| Formula | System | Theory | Remark | Ground-state q_Bader(O) [e] | Q_Bader of O (final state, incl. core-hole charge) [e] |
|---|---|---|---|---|---|
| dried a-SiO2 slab with a free OH coverage of 1.4 nm⁻² and strained Si exposed at the surface | surface O atom (bonded to 2 Si, and to Si of the adsorbate; 0.7 Å below the adsorbate-free surface's top heavy atom) beside intact adsorbed Si(nPr)(OMe)3, areal coverage of 0.69 per square nanometer | r2SCAN on r2SCAN+rVV10 geometries | one small patch, and a learned potential made the glass; the surface is metastable, as it has a lower form | -1.62 | -0.95 |